At the DD-PBE0 on HSE06 geometries level, In on Hf's site next to Zr on Hf's site in monoclinic HfO2 in P21/c (charge 0, spin 1/2, about C1 symmetry, nucleus: O with 2 Hf at 2.07 to 2.11 Å, 1 O at 2.33 Å and 1 In at 2.49 Å, with the most spin) shows an a<sub>iso</sub>(¹⁷O) of -45.0 MHz, an A<sub>dip</sub>(¹⁷O) (A∥ = A<sub>iso</sub> + 2A_dip) of -96.9 MHz, an oxygen-17 quadrupole coupling constant (QCC) of -11.6 MHz and a spin-up minus spin-down electron count in the atom's Voronoi cell of 0.622 electrons.